According to DFT (r2SCAN), Ca2Ga(CN2)2N (Pm) has a computed energy gap of 2.85 eV.
At the hybrid DFT (HSE06) level, Lu₂Sc₆CrN₉ (R3̄) shows an E (HSE06) of 392 GPa, a shear modulus of 165.2 GPa and a bulk modulus K at the HSE06 level of 210 GPa.